## GaN(0001) with H2O on one quarter of the topmost Ga atoms and OH on all the others, band of the torsion of OH bonded to Ga (the 4th highest in wavenumber of 4 such; one mode per cell), 1.0 nm² supercell
rev-vdW-DF2 results
remark: not checked against measurements; the slab has an unscreened polarization field
infrared band strength per cell for out-of-plane polarisation: 0.9 km/mol

## C dangling bond (backed by three Si, a C adatom on the hollow site) near the interface of SiO2 on the polar faces of 4H-SiC (model 3), 0.4 Å deep in amorphous SiO2 measured from interface 1, SiO2 on the (0001) Si face of 4H-SiC
HSE06 results
remark: one site in one model; this method missed its lab check
vertical (+1 → 0) level relative to the valence band maximum of 4H-SiC: 0.68 eV
Franck-Condon shift in the final state of the +1 → 0 charge transition: 0.52 eV
vertical (0 → +1) level relative to the valence band maximum of 4H-SiC: -0.26 eV
Franck-Condon shift in the final state of the 0 → +1 charge transition: 0.41 eV
ΔQ (+1/0): 1.1 amu^½ Å